Simulation summary

formula, symmetry, system, method, remark, defect formation energy [eV]
Cu3Al, #123, "neutral Al(Cu) (site 2 of 2), 32-atom simulation cell, Al-rich chemical potentials", WC, doubtful: it includes the strain energy of another functional's geometry, -0.34
Mg2AlB6, P6/mmm, "neutral B vacancy (site 1 of 2), 36-atom cell, from the pure elements", DFT-r2SCAN, doubtful: it includes the strain energy of another functional's geometry, 2.71